We ran LDA on PbTcO3 (Fd-3m) (compare: mixture) and found that its LDA equilibrium volume is 13.26 Å3/atom, its E_form calculated within the LDA is -1.569 eV per atom and its maximum local magnetic moment (LDA) is 0.00 μ_B. When YZrBi (I4/mmm) (compare: mixture) is calculated with LDA, the LDA equilibrium volume is 24.82 Å3/atom, the E_form calculated within the LDA is -0.682 eV per atom and the maximum local magnetic moment (LDA) is 0.00 μ_B. We ran LDA on Ba2Ga2O5 (Pbca) (compare: mixture) and found that its LDA equilibrium volume is 15.02 Å3/atom and its E_form calculated within the LDA is -2.613 eV per atom. When SrCoGa4 (Pmma) (compare: mixture) is calculated with LDA, the LDA equilibrium volume is 17.24 Å3/atom and the E_form calculated within the LDA is -0.439 eV per atom.